We ran DFT (r2SCAN) on the aluminum gallium nitride AlGa₂N₃ (#156) and found that its bulk modulus B is 202 GPa.
We ran PET-OMat-S (machine-learned potential) on Hf3VWC5 (R3m) and found that its bulk modulus B is 265 GPa.
We ran rev-vdW-DF2 on h-BN (#194) and found that its bulk modulus B is 138 GPa. When it is measured, the bulk modulus is 36.7 GPa (h-BN).
When the Hf-Ta-Co-Al compound HfTaCo₆Al₄ (#25) is calculated with PET-OMat-S (machine-learned potential), the bulk modulus B is 166 GPa.
When CaMgAsBr (#25) is calculated with PET-OMat-S (machine-learned potential), the bulk modulus B is 23 GPa.
When TiSSe (#156) (in the SnSSe lattice) is calculated with PBE+D3(BJ), the bulk modulus B is 10 GPa.
We ran MACE-MPA-0 (machine-learned potential) on the titanium iridium oxide TiIrO₄ (#65) and found that its bulk modulus B is 207 GPa.
We ran DFT-PBE on cubic Mg₂Ge and found that its bulk modulus B is 50 GPa. Experimentally, it has a bulk modulus of 54.6 GPa (Voigt average from measured stiffnesses).
When WMoSe2Te2 (P-6m2) is calculated with optB88-vdW, the bulk modulus B is 42 GPa.
When Ca2As (I4/mmm) is calculated with PET-MAD-S 1.6 (machine-learned potential), the bulk modulus B is 45 GPa.
When the barium yttrium niobium oxide Ba₂YNbO₆ (#225) is calculated with PET-OMAD-S (machine-learned potential), the bulk modulus B is 140 GPa.
We ran Stillinger-Weber (force field) on CdHgZnSe3 (P3m1) and found that its bulk modulus B is 57 GPa.